Calculated properties

formula	space group	case	method	remark	result
amorphous indium gallium zinc oxide with an atomic ratio of In:Ga:Zn = 1:4:1	-	Zn atom (bonded to 4 O at 1.99 to 2.03 Å), defect-free, quenched sample 2	HSE06 on r²SCAN geometries	such values missed their lab check; a learned potential made the glass	QCC C_Q for Zn-67 17.7 MHz
Co	P63/mmc	free-standing 0.45 nm diameter [0001] nanowire, 6 atoms per repeat, 300 K, current along the wire	RPBE on rescaled PBEsol geometries	not checked against measurements	conductance in the ballistic limit (Fermi energy shifted by -0.2 eV) 3.10 G₀; conductance in the ballistic limit (Fermi energy shifted by -0.1 eV) 3.49 G₀; conductance in the ballistic limit (Fermi energy shifted by +0.1 eV) 4.95 G₀; conductance in the ballistic limit (Fermi energy shifted by +0.2 eV) 5.00 G₀
amorphous-state HfOF2	-	reaction Hf* + 4 F* + 2 CH4(g) → Hf vacancy + HfF2(CH3)2(g) + 2 HF(g) at a top Hf atom (originally bonded to 6 F), 1.39 nm² cell	ωB97M-V//r²SCAN+rVV10	r2SCAN+rVV10 missed its lab check on which materials etch; one site of one small amorphous model	overall energy of reaction per atom etched 7.62 eV
InGaZnO4 in a low-density amorphous state at 4.75 g/cm³	-	In atom (bonded to 4 O at 1.99 to 2.14 Å), defect-free, quenched sample 7	r²SCAN with semicore states	such values missed their lab check, which had only other elements; a learned potential made the glass	¹¹⁵In C_Q -389 MHz